Calculated properties

Crystal	Space group	Method	Remark	Result
CrFe4	Fmmm, No. 69	r²SCAN	-	maximum local magnetic moment 2.75 Bohr magnetons; magnetisation μ0M 1.89 T; Fermi-level spin polarization magnitude 8 %; energetic preference for ferromagnetism over the lowest-lying alternative ordering 4 meV per magnetic atom
Co3Pt7	C2/m, No. 12	r²SCAN+rVV10	-	maximum local magnetic moment 2.25 Bohr magnetons; magnetisation μ0M 0.72 T; Fermi-level spin polarization magnitude 24 %; energetic preference for ferromagnetism over the lowest-lying alternative ordering 34 meV per magnetic atom
PbCuF4	I4/mcm, No. 140	PBEsol	-	maximum local magnetic moment 0.68 Bohr magnetons; magnetisation μ0M 0.00 T; energetic preference for ferromagnetism over the lowest-lying alternative ordering -5 meV per magnetic atom
Lu7Y8VO16(O2)8	Cm, No. 8	r²SCAN	the magnetic order is undecided	maximum local magnetic moment 1.60 Bohr magnetons; magnetisation μ0M 0.04 T; energetic preference for ferromagnetism over the lowest-lying alternative ordering 0.0 meV per magnetic atom
Cu2Ge3O8	C2/m, No. 12	r²SCAN	-	maximum local magnetic moment 0.69 Bohr magnetons; magnetisation μ0M 0.00 T; energetic preference for ferromagnetism over the lowest-lying alternative ordering -5 meV per magnetic atom
Sr7Al12MoO24Se2	Cm	r²SCAN	the magnetic order is undecided	maximum local magnetic moment 2.20 Bohr magnetons; magnetisation μ0M 0.06 T; energetic preference for ferromagnetism over the lowest-lying alternative ordering 0.0 meV per magnetic atom
2H-NbS2	-	r²SCAN+rVV10	-	maximum local magnetic moment 0.44 Bohr magnetons; magnetisation μ0M 0.00 T; energetic preference for ferromagnetism over the lowest-lying alternative ordering -2 meV per magnetic atom
Mg8ScIr7F48	R-3, No. 148	r²SCAN	the magnetic order is undecided	maximum local magnetic moment 0.58 Bohr magnetons; magnetisation μ0M 0.12 T; Fermi-level spin polarization magnitude 100 %; energetic preference for ferromagnetism over the lowest-lying alternative ordering 0.0 meV per magnetic atom